First-principles data

| formula | symmetry | theory | result |
|---|---|---|---|
| BaGaON | Pca2_1, no. 29 | r²SCAN | elastic stiffness C44 35.4 GPa; elastic stiffness C55 49.2 GPa; elastic stiffness C66 24.4 GPa |
| Zn2OSe | I-42d, no. 122 | r²SCAN | elastic stiffness C11 122 GPa; elastic stiffness C12 83.1 GPa; elastic stiffness C13 86.8 GPa; elastic stiffness C33 131 GPa; elastic stiffness C44 57.1 GPa; elastic stiffness C66 43.9 GPa |
| CuGa3As2Te2 | P-4m2, no. 115 | r2SCAN+rVV10 and r2SCAN | elastic stiffness C11 121 GPa; elastic stiffness C12 26.9 GPa; elastic stiffness C13 49.6 GPa; elastic stiffness C33 99.0 GPa; elastic stiffness C44 45.6 GPa; elastic stiffness C66 24.4 GPa |
| Er3BeCrS7 | P63 | r2SCAN and PBEsol+U | elastic stiffness C11 106 GPa; elastic stiffness C12 22.7 GPa; elastic stiffness C13 37.0 GPa; elastic stiffness C33 133 GPa; elastic stiffness C44 47.8 GPa |
| FeP3O9 | Cc | r2SCAN+U and HSE06 | elastic stiffness C11 136 GPa; elastic stiffness C12 35.3 GPa; elastic stiffness C13 18.3 GPa; elastic stiffness C22 118 GPa; elastic stiffness C23 31.0 GPa; elastic stiffness C33 98.3 GPa |
| cadmium beryllium telluride (CdBeTe2) | Pmn2_1, no. 31 | r2SCAN+rVV10 and r2SCAN | elastic stiffness C44 30.9 GPa; elastic stiffness C55 30.4 GPa; elastic stiffness C66 14.5 GPa |
| Ag2SiSe3 | Cc, no. 9 | r2SCAN+rVV10 and r2SCAN | elastic stiffness C46 -3.3 GPa |
| C7H3N2NaO6 | P3_121, no. 152 | r2SCAN+rVV10 and r2SCAN | elastic stiffness C11 51.4 GPa; elastic stiffness C12 18.9 GPa; elastic stiffness C13 13.7 GPa; elastic stiffness C33 31.3 GPa; elastic stiffness C44 12.7 GPa; elastic stiffness C14 -5.1 GPa |
| Ag3SiF7 | Cm, no. 8 | r²SCAN | elastic stiffness C44 20.1 GPa; elastic stiffness C55 12.7 GPa; elastic stiffness C66 12.8 GPa; elastic stiffness C15 0.4 GPa; elastic stiffness C25 -8.5 GPa; elastic stiffness C35 3.1 GPa |
| KNdSiS4 | P21 | r2SCAN+rVV10 and r2SCAN | elastic stiffness C46 -0.7 GPa |
| EuB4O7 | Pmn2_1, no. 31 | r2SCAN and HSE06 | elastic stiffness C11 306 GPa; elastic stiffness C12 87.6 GPa; elastic stiffness C13 70.0 GPa; elastic stiffness C22 352 GPa; elastic stiffness C23 60.9 GPa; elastic stiffness C33 377 GPa |
| bastnäsite (Ce(CO3)F) | - | r2SCAN+U and HSE06 | elastic stiffness C11 174 GPa; elastic stiffness C12 85.8 GPa; elastic stiffness C13 56.2 GPa; elastic stiffness C33 266 GPa; elastic stiffness C44 35.7 GPa |